crystal, symmetry, functional, remark, formation energy [eV/atom]
In3GaAl3Sb7, "R3m, No. 160", DFT (PBEsol), -, -0.08
ordered ZnSe0.2Te0.8, "R-3m, No. 166", optB86b-vdW, doubtful: it includes the strain energy of another functional's geometry, -0.22
copper thiophosphate, "P-43m, No. 215", SCAN, doubtful: it includes the strain energy of another functional's geometry, -0.34
Lu2NbBiO8, "C2, No. 5", r2SCAN meta-GGA, -, -2.80
TiW2Ru, "Immm, No. 71", r²SCAN+rVV10, -, -0.20
In6NP2As3, P3m1, rev-vdW-DF2, doubtful: it includes the strain energy of another functional's geometry, -0.05
ordered Hf0.5Zr0.5SeTe, "P3m1, No. 156", PET-OMAD-S (machine-learned potential), doubtful: it includes the strain energy of another functional's geometry, -1.09
ZnTlAlSeS2Te, "P1, No. 1", PET-OMat-S (machine-learned potential), -, -0.54
ordered Ga0.6Al0.4As0.8Sb0.2, "R3m, No. 160", HSE06 hybrid DFT, -, -0.46
Ca2IrH5, "I4mm, No. 107", SCAN, doubtful: it includes the strain energy of another functional's geometry, -0.74
YSc3Al2N6, "P2/m, No. 10", r2SCAN meta-GGA, -, -1.69
Rb2CaMgF6, "Fm-3m, No. 225", DFT (PBEsol), -, -3.38
Cu3BiS4, "I-42m, No. 121", DFT (PBEsol), -, -0.25
ordered BCl0.5Br2.5, "Pm, No. 6", r2SCAN meta-GGA, doubtful: it includes the strain energy of another functional's geometry, -0.79
AsSeCl, R3m, rev-vdW-DF2, -, -0.46
Hf2PdSi2, "Immm, No. 71", vdW-DF2, -, -0.54
Ga5Al2P4As3, "R3m, No. 160", HSE06 hybrid DFT, doubtful: it includes the strain energy of another functional's geometry, -0.54
ZrCoPtZn, "F-43m, No. 216", MACE-MPA-0 (machine-learned potential), -, -0.54
YAgTe2, "P-3m1, No. 164", PET-OMAD-S+D3(BJ) (machine-learned potential), -, -0.89
V10CuAg, C2/m, r²SCAN+SOC, -, 0.11
ScAg2Zn3, P6/mmm, r2SCAN meta-GGA, -, -0.19
ordered Sc3Sn0.5Si0.5O, "Fm-3m, No. 225", WC, -, -1.65
ordered TiSi0.5Ge1.5, "Amm2, No. 38", DFT (PBEsol), -, -0.37
LaZr2CoIr, "Cmcm, No. 63", BEEF-vdW, -, -0.48